DFT results

Crystal & Symmetry & Functional & Result \\
\hline
MnSiTa & #189 & DFT (PBE) & density 10.58 g/cm³; energy above competing phases 13 meV/atom; cohesive energy 6.09 eV/atom; states at Fermi level 0.58 per eV per atom \\
GeHfV & #139 & DFT (r2SCAN) & density 10.17 g/cm³; states at Fermi level 0.46 per eV per atom \\
Cr4O9Sr5 & #65 & DFT (r2SCAN) & density 5.06 g/cm³; energy above competing phases 40 meV/atom; cohesive energy 5.26 eV/atom \\
GaOsSc2 & #123 & DFT (r2SCAN) & density 8.27 g/cm³; cohesive energy 5.40 eV/atom; states at Fermi level 0.33 per eV per atom \\
AlGdMgO6Ti & #7 & r2SCAN+U & density 5.71 g/cm³; energy above competing phases 69 meV/atom \\
Ti4C2N & P2/c & DFT (r2SCAN) & density 4.81 g/cm³; energy above competing phases -10 meV/atom; cohesive energy 6.79 eV/atom; states at Fermi level 0.40 per eV per atom \\
F6Ni2Pb & #225 & r2SCAN+U & density 5.91 g/cm³; energy above competing phases 66 meV/atom \\
Cs3Pd3Tl4 & #156 & DFT (r2SCAN) & density 5.37 g/cm³; energy above competing phases 57 meV/atom; cohesive energy 2.43 eV/atom; states at Fermi level 0.71 per eV per atom \\